Computed values

## Hg<sub>5</sub>ZnLa<sub>2</sub>Si<sub>2</sub> (space group Amm2, No. 38)
r²SCAN results
DOS within ~0.4 eV of E<sub>F</sub>: 0.311 states/eV per atom
highest phonon frequency at q = 0 for the cell used in the calculation: 327.8 cm-1
mixing energy relative to LaZn<sub>3</sub>Si and LaHg<sub>3</sub>Si in the I4mm structure: -8.532 meV atom⁻¹

## ZrHf<sub>2</sub>Sc<sub>9</sub> (space group Immm, No. 71), -2.25% [010] uniaxial strain, lateral dimensions fixed
HSEsol results
DOS within ~0.4 eV of E<sub>F</sub>: 1.169 states/eV per atom
E<sub>strain</sub>: 3.028 meV atom⁻¹
uniaxial tensile stress (negative in compression): -1.945 GPa

## ZrLiNaSe<sub>3</sub> (space group C2/m, No. 12), (001) plane strained biaxially by +1.6%
GGA-PBEsol results
lowest optical-branch frequency at the BZ center (negative for an imaginary mode): 56.53 cm-1

## AuCl (space group I4<sub>1</sub>/amd, No. 141)
MACE-MPA-0 (machine-learned potential) results
mean atomic volume: 29.3 Å^3/atom

## ordered Al<sub>0.25</sub>Ga<sub>0.75</sub>Sb (space group P-43m, No. 215)
r²SCAN results
highest phonon frequency at q = 0 for the cell used in the calculation: 316.0 cm-1
mixing energy relative to GaSb and AlSb in the F-43m structure: 3.129 meV atom⁻¹

## GaZn<sub>2</sub>Ca<sub>3</sub> (space group P4/mmm, No. 123)
WC results
elastic constant C<sub>33</sub>: 67.18 GPa
elastic constant C<sub>44</sub>: 44.02 GPa
Poisson's ratio from the Hill-averaged bulk and shear moduli: 0.226
polycrystalline longitudinal elastic wave velocity v<sub>l</sub>: 4.541 km s⁻¹
transverse elastic wave velocity in the polycrystal: 2.703 km s⁻¹
Debye temperature Θ<sub>D</sub> from the average sound velocity: 311.1 K

## In2GaN2As (space group P3m1)
HSEsol results
remark: without LO-TO splitting
maximum zone-center phonon frequency (no LO-TO splitting): 624 cm-1

## Cs2LiAlCl6 (space group Fm-3m), at 1.5 GPa
r²SCAN results
remark: without LO-TO splitting
maximum zone-center phonon frequency (no LO-TO splitting): 341 cm-1